{"formula": "Si0.5Ge0.5(100)-(2×1), with one H on each dimer atom, then modified (added HCl: 2.4 per nm²)", "case": "recoil ejection of H from the surface, kick along the outward normal to the H atom, which has 1 H-Ge bond to the surface and lies 1.84 Å below the highest atom, 1.22 nm² cell at 0 K, one trajectory after a recoil of 3.322 eV", "xc": "r2SCAN molecular dynamics", "strongest attractive force pulling the hydrogen atom back towards the surface [eV/Å]": 2.70, "vertical distance risen by H at the point of strongest force [Å]": 0.53, "exit angle relative to the surface normal as the hydrogen breaks free [deg]": 29, "surface-parallel component of the H kinetic energy at escape [eV]": 0.04, "kinetic energy E_k of the slab as the hydrogen atom comes free of the surface [eV]": 0.02, "largest displacement of any substrate atom when the hydrogen atom breaks free of the surface [Å]": 0.05}